First-principles data

When the recoil ejection of H from the surface of α-quartz SiO2(10-10) with 7.6 vicinal silanols per nm² (outward normal impulse on an outermost hydrogen atom bound to 1 surface oxygen atom, recoil energy 7.694 eV, one trajectory in a 1.31 nm² simulation cell at 0 K) is calculated with r2SCAN molecular dynamics, the H rise (t = 1.42 fs) is 0.54 angstrom, the H rise (t = 3 fs) is 1.06 angstrom, the H rise (t = 4.98 fs) is 1.54 angstrom, the H rise (t = 8.35 fs) is 2.02 angstrom and the H rise (t = 13.93 fs) is 2.51 angstrom.